We ran r2SCAN meta-GGA on NbMoSi4 (C2/m, #12) (pressure: 1.5 GPa) and found that its density of states within about 0.2 eV of the Fermi level is 0.264 states/eV per atom. We ran DFT-LDA on ordered Si0.75Ge0.25N (Pm, #6) (remark: doubtful: it includes the strain energy of another functional's geometry) and found that its energy of mixing from SiN and GeN in the Pnnm structure is 4.918 meV/atom. We ran DFT (PBEsol) on Sc3Al3P2O6 (C2/m, #12) and found that its hole mass (harmonic mean over directions) is 0.480 m_e, its shear modulus (Hill average) is 56.90 GPa, its Young's modulus (Hill average) is 148.8 GPa, its highest zone-centre vibration of the computed cell is 623.3 cm⁻¹, its Poisson's ratio (Hill average) is 0.308 and its longitudinal speed of sound in a polycrystal is 7.629 km/s. When TiVMo2O6 (R3) (+2.4% biaxial strain in the (0001) plane) is calculated with vdW-DF-C09 (remark: doubtful), the density of states within about 0.2 eV of the Fermi level is 0.554 states/eV per atom, the spin polarisation near the Fermi level is -39.10 % and the largest spin moment on one atom is 1.453 μB. We ran r²SCAN+D3(BJ) on ordered VI1.25Br0.75 (Cm, #8) (remark: not the ground state) and found that its highest zone-centre vibration of the computed cell is 233.8 cm⁻¹, its largest spin moment on one atom is 2.738 μB and its energy of mixing from VI2 and VBr2 in the P-3m1 structure is 12.98 meV/atom. We ran r2SCAN meta-GGA on ordered Al0.5Ga0.5P0.25As0.5Sb0.25 (P1, #1) and found that its hole mass (harmonic mean over directions) is 0.210 m_e, its highest zone-centre vibration of the computed cell is 400.3 cm⁻¹ and its energy of mixing from Ga4PAs2Sb and Al4PAs2Sb in the I-4 structure is 3.706 meV/atom. When CaVNiAs2 (I-4m2, #119) is calculated with DFT (PBEsol), the density of states within about 0.2 eV of the Fermi level is 0.546 states/eV per atom, the spin polarisation near the Fermi level is 55.52 %, the shear modulus (Hill average) is 28.99 GPa, the Young's modulus (Hill average) is 76.87 GPa, the elastic constant C11 is 139.7 GPa and the elastic constant C12 is 63.85 GPa. We ran DFT-LDA on Ti2NbAl9 (Fmmm, #69) and found that its calculated band gap is 0.00 eV.